## bare monoclinic HfO2(-111), C atom (in C2H6N; bonded to 3 H and N; one of 2 alike) of the adsorbed product of the step ZrCp(NMe2)3 → Zr(C5H5)(NMe2)2* + NMe2*, coverage 0.76 per nm²
r2SCAN ΔSCF on r2SCAN+rVV10 geometries results
remark: not checked against measurements; the product may have lower forms
core-level C 1s binding-energy shift (relative to C bonded to 3 H and N in gaseous ZrCp(NMe2)3): -0.51 eV
initial-state part of the C 1s shift (relative to C bonded to 3 H and N in gaseous ZrCp(NMe2)3): 0.54 eV
final-state (screening) part of the C 1s shift (relative to C bonded to 3 H and N in gaseous ZrCp(NMe2)3): -1.05 eV